SCAN+rVV10 run on rhombohedral MgCN2 (No. 166), (10-10) facet, 7.5 Å thin film finished: calculated smallest direct gap = 0.151 eV
r²SCAN+rVV10 run on Ga4Se3S (Pmc21), neutral Ga vacancy (site 2 of 4), 32-atom cell, from the pure elements finished: defect formation energy = 2.6 eV
r²SCAN+rVV10 run on trigonal Sc4InGa3N8 (No. 156), neutral point defect V_{N} (site 3 of 8), pure-element reservoirs, 48-atom supercell finished: defect formation energy = 5.0 eV
GFN1-xTB (tight binding) run on Ga6Al2PNAs6 (Amm2) finished: longitudinal speed of sound in a polycrystal = 4.765 km/s, transverse speed of sound in a polycrystal = 2.648 km/s, elastic Debye temperature = 315.4 K
SevenNet-l3i5+D3(BJ) (machine-learned potential) run on orthorhombic CaHF (No. 26) finished: volume = 12 Å³/atom
WC run on tetragonal CaCu2Zn2 (No. 139), point defect Ga_{Zn}, 1 out of 10 (remark: doubtful: it includes the strain energy of another functional's geometry) finished: substitution energy = -0.4 eV
SCAN+rVV10 run on monoclinic KCaBrI2 (No. 11) (remark: doubtful: it includes the strain energy of another functional's geometry) finished: energy of formation = -2.1 eV/atom
PBEsol+DMFT run on Na4MoN2O2 (P-1) finished: largest lasting moment of a d shell in the paramagnet = 0.000 μB, largest instantaneous moment of a d shell = 1.635 μB